First-principles data

formula  case  functional  remark  barrier height for the reverse reaction [eV]
a Ga dangling bond (backed by two As and one O) near the interface of Al2O3 on cation-terminated In0.5Ga0.5As(001)  0.5 Å into the In0.5Ga0.5As from interface 2, the lower cation-terminated (001) face of In0.5Ga0.5As against Al2O3, total charge 0, reaction: Ga• + H2 → Ga-H + H  HISS  one path at one site in one model; the released atom ends up bonded, not free; not checked against measurements  0.15
an O vacancy near the interface of SiO2 on Si(001)  0.0 Å into the Si from interface 1, total charge 0, reaction: Si-Si + H2 → Si-H + H-Si  RPBE  one path at one site in one model; the products have a lower arrangement; not checked against measurements  1.45